Calculated properties

Within dielectric-dependent r²SCAN hybrid on r²SCAN geometries, H_i at the C core of the Lomer edge dislocation in CSi (F-43m, cubic) (Burgers vector 1/2⟨110⟩, line along ⟨110⟩, glide plane (001), core structure: 5/7 ring, one defect per 12.3 Å of line) (remark: the same calculation in r2SCAN missed its lab check in Si; the crystal between the cell's cores is strongly sheared) is found to have a binding energy to the dislocation (positive if they attract, charge +1) of 1.34 eV. A vacancy of O next to interstitial H in InGaZnO4 (P2/m) (with its cations ordered, on the O site with 1 Ga + 3 In neighbours at a mean 2.15 Å, net spin 0 μB at charge +3 and 1 μB at charge +2, in a metastable form at charge +2) was studied in HISS (remark: one charge is never the lowest (negative U); the pair isn't bound at some charges; an unsure charge correction; such values missed their lab check), where its relaxation energy (charge +3, from the geometry of charge +2) equals 1.10 eV, its Huang Rhys factor (charge +3, from the geometry of charge +2) equals 42, its effective phonon energy (charge +3, along the +3/+2 configuration coordinate) equals 22 meV, its effective phonon energy (charge +2, along the +3/+2 configuration coordinate) equals 20 meV and its emission width at 0 K (hole capture at charge +2) equals 0.46 eV. Within r²SCAN, Ti at the (10-12)[1-210] symmetric tilt grain boundary in hcp Ru (substituting for Ru 3.4 Å from the boundary plane, one solute atom per 0.69 nm²) (remark: this method missed its lab check) is found to have a segregation energy from a substitutional site in bulk Ru (negative if bound) of -0.15 eV. Al on Si's site next to Al on Si's site in diamond cubic Si (Fd-3m) (in its lowest form at each charge) was studied in HSE, where its relaxation volume (charge 0) equals 12.3 Å³, its slope of the formation energy with tensile biaxial strain in the (001) plane (charge 0) equals -95 meV/%, its slope of the formation energy with tensile strain under uniaxial stress along [110] (charge 0, minimum over orientations) equals -89 meV/% and its slope of the formation energy with tensile strain under uniaxial stress along [110] (charge 0, maximum over orientations) equals 1 meV/%. Within r²SCAN, an In atom (bonded to 6 O at 2.13 to 2.27 Å) (the lower in coupling of 2 such) in a-In–Ga–Zn–O with cation ratio In:Ga:Zn = 5:1:3 (defect-free, melt-quenched sample 2) (remark: such values missed their lab check, which had only other elements; a learned potential made the glass) is found to have a quadrupole coupling C_Q of ¹¹⁵In of -154 MHz and a field-gradient asymmetry η of 0.79. An In atom (bonded to 5 O; 2.73 Å from the defect) at interstitial H (charge +1; as a hydroxyl; nearest metals Ga at 2.5 Å, Zn at 2.6 Å, Zn at 2.6 Å, Ga at 2.7 Å and In at 2.7 Å) in a-In–Ga–Zn–O with cation ratio In:Ga:Zn = 1:1:2 was studied in LAK on r²SCAN geometries (remark: such values missed their lab check, which had only other elements; a learned potential made the glass; the sign means little, as η is near 1), where its quadrupole coupling C_Q of ¹¹⁵In equals 210 MHz. Within r²SCAN+rVV10, Ti_4 cluster on the clean Ta-terminated θ-TaN(0001) surface (lowest-energy structure found, unreacted with the surface) (remark: this method missed its lab check; the program warned about an electronic state; the slab's magnetism may be an artefact) is found to have a binding energy per atom against isolated adatoms (positive if bound) of -0.14 eV, an energy to detach one atom as an isolated adatom of -0.28 eV, an energy per atom relative to the bulk metal of -0.22 eV, a binding energy per atom against free atoms (positive if bound) of 5.09 eV and an energy to split into adsorbed clusters of 2 and 2 atoms of 0.56 eV. NH2O⁻-mediated Si–N bond breaking in the Si(NH2)3-NH2 cluster model of silicon nitride in water (associative pathway, 3 additional explicit waters, etchant concentration 1 mol/L) was studied in LC-ωPBE-D3(BJ)/SMD//B3LYP-D4 (remark: this method missed its lab check; ωB97M-V's Si-N barriers are far below those from measured etch rates), where its Gibbs energy barrier at 25 °C (largest rise from the reactants or any minimum reached first) equals 58.3 kJ/mol and its log10 of the Eyring rate per bond in s⁻¹ (25 °C, 1 mol/L of etchant) equals 2.6.